Computed values

compound & symmetry & system & method & remark & result \\
\hline
AuInO$_2$ & P3m1 & - & MACE-MPA-0 (machine-learned potential) & - & volume per atom 18 Å³ per atom \\
PtNi$_3$ & C2/m & uniaxially strained by -1% along [010] & MEAM (force field) & - & volume per atom 12 Å³ per atom \\
RuCu & P4/mmm & - & revPBE & - & lowest zone-center optical phonon frequency (negative if imaginary) 147.1 cm^-1 \\
Mo$_3$TaS$_6$Se$_2$ & P3m1 & ε$_{biax}$ = -4.5% in the (0001) plane & GFN1-xTB (tight binding) & doubtful: it relaxed to a cell whose proportions differ from the given one's by over 8% & volume per atom 17 Å³ per atom \\